Simulation summary

Calculations on Mg$_\text{Al}$-Y$_\text{Al}$ in wurtzite AlN (charge +1, spin 1, about C1 symmetry, nucleus: N with 3 Al at 1.90 to 1.94 Å and 1 Mg at 2.11 Å, 3.09 Å from the atom with the most spin) with DD-PBE0 on HSE06 geometries yield an isotropic part of the nitrogen-14 hyperfine tensor of 8.49 MHz, a dipolar hyperfine coupling T of ¹⁴N (A∥ = A$_{iso}$ + 2T) of 16.1 MHz, a ¹⁴N NQCC of 5.26 MHz and a N↑ − N↓ in the atom's Voronoi cell of 0.676 electrons.

Calculations on Fe$_\text{Ga}$-Li$_\text{Ga}$ in α-GaN (charge -2, spin 5/2, about Cs symmetry, nucleus: N with 3 Ga at 1.93 to 1.94 Å and 1 Fe at 2.02 Å, 2.02 Å from the atom with the most spin) with DD-PBE0 on HSE06 geometries yield an isotropic part of the nitrogen-14 hyperfine tensor of 6.06 MHz, a dipolar hyperfine coupling T of ¹⁴N (A∥ = A$_{iso}$ + 2T) of 1.03 MHz, a ¹⁴N NQCC of -0.83 MHz and a N↑ − N↓ in the atom's Voronoi cell of 0.146 electrons.

Calculations on Mg$_\text{B}$ in h-BN (at the measured lattice, charge +1, spin 1, about C3v symmetry, nucleus: N with 3 B at 1.44 to 1.45 Å, 2.42 Å from the atom with the most spin, mean of 6 alike) with r²SCAN on HSE06 geometries (remark: in a test radical the isotropic part was over 25% off the all-electron value) yield an isotropic part of the nitrogen-14 hyperfine tensor of 3.93 MHz and a dipolar hyperfine coupling T of ¹⁴N (A∥ = A$_{iso}$ + 2T) of 1.27 MHz.